1. gallium phosphide in F4̄3m, Tl substituting for Ga at the (110) antiphase boundary, after lateral translation from the ideal structure, q = 0, ΔE = E(defect at fault) − E(defect in bulk): r2SCAN (VASP) (remark: not checked against measurements; the reference site may not be converged) site energy ΔE with a coordination shell of 3 P and 1 Ga, 0.9 Å from the central plane of the planar defect -0.270 eV, site energy at 2.9 Å from the fault center with 4 P neighbors -0.120 eV, site energy at 4.9 Å from the fault center with 4 P neighbors 0.019 eV, site energy at 6.8 Å from the fault center with 4 P neighbors -0.069 eV
2. silicon in Fd3̄m, Ti_Si at the (111) CTB, 0 charge state, referenced to the corresponding site in the bulk: HSE06 on r2SCAN geometries (VASP) (remark: not checked against measurements) segregation energy in a hexagonally stacked layer 1.2 Å from the fault centre -0.027 eV, E_seg (cubic stacking, 2.0 Å from the fault midplane) -0.035 eV